Computed values

r2SCAN+rVV10 gives atomic Cl adsorbed on fluorinated wurtzite ZnO(0001), with 5.6 bridging F per nm² (0.92 adsorbates per nm²) (remark: a self-trapped state could be lower; the gap nearly closes, so it's sensitive to the cell and method; the slab has an unscreened polarization field; a bond of the surface opens) a d_min(Cl_ads-Zn_surf) of 2.38 Å.